Simulation summary

We ran SOGGA on a neutral Cu vacancy (site 1 of 2) in Cu₃Sn (space group I4/mmm) (32-atom host supercell, Sn-rich regime) (remark: doubtful: it includes the strain energy of another functional's geometry) and found that its formation energy is 0.39 eV.

When a neutral S antisite on the Se site in ordered AgTe₀.₅SSe₀.₅ (space group Cc) (48 atoms per supercell, pure elements as reference) is calculated with DFT (r2SCAN), the formation energy is -0.03 eV.

When a neutral Ga vacancy (12-fold site) in ScRhGa₅ (space group P4/mmm) (28 atoms per supercell, pure elements as reference) is calculated with hybrid DFT (HSE06) (remark: doubtful: it includes the strain energy of another functional's geometry), the formation energy is 1.29 eV.

We ran DFT (PBEsol) on a neutral In antisite on the Ir site in IrCuIn₄ (space group Fmmm) (24 atoms per supercell, pure elements as reference) (remark: doubtful) and found that its formation energy is 1.24 eV.